First-principles data

Crystal & Space group & System & Method & Result \\
\hline
AgAlOSe & Pmm2 & at 1.5 GPa & PBE+D3(BJ) & longest center-to-vertex distance in the Ag coordination polyhedron 2.902 angstrom; relative change in volume ΔV/V_0 -11.42 % \\
AuAg₂Bi₂ & Cmce, orthorhombic & pressure: 2 GPa & r2SCAN & longest center-to-vertex distance in the Ag coordination polyhedron 2.996 angstrom; relative change in volume ΔV/V_0 -2.667 % \\
AgAl & Pmmn, orthorhombic & +2.4% biaxial strain parallel to (010) & PBE & longest center-to-vertex distance in the Ag coordination polyhedron 3.174 angstrom; perpendicular strain ε_⊥ along the (010) normal -3.411 % \\
AgCuS2 & P21/c & -2.4% biaxial strain in the (001) plane & PBE & longest center-to-vertex distance in the Ag coordination polyhedron 2.503 angstrom; perpendicular strain ε_⊥ along the (001) normal 2.661 % \\
Zr₂CoAg & Amm2, orthorhombic & -0.5% biaxial strain parallel to (010) & PBE & longest center-to-vertex distance in the Ag coordination polyhedron 3.349 angstrom; perpendicular strain ε_⊥ along the (010) normal 0.685 % \\
Au₅Ag & P2/m, monoclinic & +2.4% biaxial strain parallel to (001) & PBE & longest center-to-vertex distance in the Ag coordination polyhedron 3.030 angstrom; perpendicular strain ε_⊥ along the (001) normal -2.864 % \\
Ag2Se & P212121 & +1.5% biaxial strain in the (001) plane & r2SCAN & longest center-to-vertex distance in the Ag coordination polyhedron 3.377 angstrom; perpendicular strain ε_⊥ along the (001) normal -2.488 % \\
Ag₅CuSn₂ & P2₁/m, monoclinic & -1.2% [001] uniaxial strain & PBEsol & longest center-to-vertex distance in the Ag coordination polyhedron 3.023 angstrom; average lateral strain 0.442 % \\
CaAg & Cmcm, orthorhombic & +0.5% biaxial strain parallel to (001) & r2SCAN & longest center-to-vertex distance in the Ag coordination polyhedron 3.242 angstrom; perpendicular strain ε_⊥ along the (001) normal -0.416 % \\
CoAgCu₃ & Imm2, orthorhombic & -0.5% [010] uniaxial strain & PBE & longest center-to-vertex distance in the Ag coordination polyhedron 2.744 angstrom; average lateral strain 0.232 % \\
sylvanite (AuAgTe₄) & - & -4.5% biaxial strain parallel to (100) & PBEsol & longest center-to-vertex distance in the Ag coordination polyhedron 2.842 angstrom; perpendicular strain ε_⊥ along the (100) normal 1.769 % \\
W₄Ag & Fmmm, orthorhombic & -1.2% biaxial strain parallel to (001) & PBE & longest center-to-vertex distance in the Ag coordination polyhedron 3.295 angstrom; perpendicular strain ε_⊥ along the (001) normal 0.933 % \\
AuAg2In2 & Aea2 & at 4 GPa & r2SCAN & longest center-to-vertex distance in the Ag coordination polyhedron 3.142 angstrom; relative change in volume ΔV/V_0 -4.821 % \\
Ag₃Cu₃SnSb & Pmm2, orthorhombic & +1% biaxial strain parallel to (001) & PBEsol & longest center-to-vertex distance in the Ag coordination polyhedron 3.030 angstrom; perpendicular strain ε_⊥ along the (001) normal -1.299 % \\
Ag₃AsS₃ & C2/c, monoclinic & -1% [001] uniaxial strain & r2SCAN & longest center-to-vertex distance in the Ag coordination polyhedron 2.589 angstrom; average lateral strain 0.357 % \\
AgP2 & P21/c & -2% biaxial strain in the (001) plane & PBEsol & longest center-to-vertex distance in the Ag coordination polyhedron 2.763 angstrom; perpendicular strain ε_⊥ along the (001) normal 2.402 % \\
AuAg3 & Pmmn & -2.4% uniaxial strain along [010] & PBEsol & longest center-to-vertex distance in the Ag coordination polyhedron 2.912 angstrom; average lateral strain 0.863 % \\
Cu₃Ag₃Sn₂ & Pmm2, orthorhombic & +2% biaxial strain parallel to (001) & PBEsol & longest center-to-vertex distance in the Ag coordination polyhedron 3.045 angstrom; perpendicular strain ε_⊥ along the (001) normal -2.431 % \\
KAg₃Se₂ & C2/m, monoclinic & +1.5% biaxial strain parallel to (010) & r2SCAN & longest center-to-vertex distance in the Ag coordination polyhedron 3.191 angstrom; perpendicular strain ε_⊥ along the (010) normal -1.020 % \\
AgNbO₃ & Cmcm, orthorhombic & -0.5% [001] uniaxial strain & PBEsol & longest center-to-vertex distance in the Ag coordination polyhedron 2.919 angstrom; average lateral strain 0.131 % \\
CuAgCr₂Ti₂S₈ & Imm2, orthorhombic & +1% [100] uniaxial strain & r2SCAN & longest center-to-vertex distance in the Ag coordination polyhedron 2.420 angstrom; average lateral strain -0.303 % \\
AgBiO₂ & Pmc2₁, orthorhombic & - & PBE & longest center-to-vertex distance in the Ag coordination polyhedron 2.572 angstrom \\
LiAgGeO₃ & Pmm2, orthorhombic & - & PBE & longest center-to-vertex distance in the Ag coordination polyhedron 2.508 angstrom \\
Ag₅AuIn₂ & C222, orthorhombic & +0.8% [010] uniaxial strain & PBEsol & longest center-to-vertex distance in the Ag coordination polyhedron 2.957 angstrom; average lateral strain -0.328 % \\